Calculated properties

We ran r2SCAN+rVV10 on an atomically thin sheet of Mn<sub>2</sub>MgCl<sub>6</sub> [C2/m, No. 12] (2L) (remark: not the ground state) and found that its largest atomic spin magnetic moment is 4.566 μB.
We ran SCAN on Sr<sub>2</sub>OTe [Cmcm, No. 63] and found that its theoretical band-gap energy is 1.91 eV.